Compound & Space group & Case & Functional & Cell volume per atom [Å³/atom] \\
\hline
GaAlN2 & P3m1 & - & DFT-PBEsol & 10.9 \\
Mg$_2$CdZnO$_4$ & Pm & +1% biaxial strain in the (001) plane & DFT-PBEsol & 13.0 \\
ZrSiC2 & P63mc & - & DFT-PBE & 13.4 \\
Heusler TiNi$_2$In & - & - & DFT-PBEsol & 13.7 \\